Simulation summary

B3LYP-D4/C-PCM with no outer waters run on aqueous [Ni(CH4N2S)(H2O)5]²⁺, octahedral, triplet, ligand bound by 1 S; ligand, in any protonation state: thiourea finished: d(Ni–S_ligand) = 2.420 Å, shortest Ni–OH2 bond length = 2.095 Å, longest Ni–O(H2O) bond = 2.117 Å